DFT results

Formula  Symmetry  Functional  Result
K₂AgCuTe₂  P-6m2  PBEsol  lattice constant a 4.579 Å; lattice constant c 9.787 Å; density 4.717 g/cm³; mean distance to the nearest neighbour 2.960 Å
RhNi₃Ag₂  Amm2  HISS  net magnetic moment 0.48 μB per atom